GGA-PBEsol predicts that Mo2Si6Zr (C222) has a shear modulus (Hill average) of 139.0 GPa, a Young's modulus (Hill average) of 334.3 GPa, a Poisson's ratio (Hill average) of 0.203, a longitudinal speed of sound in a polycrystal of 7.957 km/s, a transverse speed of sound in a polycrystal of 4.860 km/s and an elastic Debye temperature of 660.5 K.
r²SCAN gives Mg6O3SSe2 (P1) ((100) biaxial strain, ε = +3%) a longest distance from Mg to its first shell of neighbours of 2.272 Å and a strain normal to the (100) plane of -2.055 %.
WC predicts that BaO8SrW2 (I-4m2) (remark: doubtful) has a hole mass (harmonic mean over directions) of 2.422 m_e.
r²SCAN predicts that BrCsIK (R3m) (remark: without LO-TO splitting) has a top optical phonon of 112 cm-1.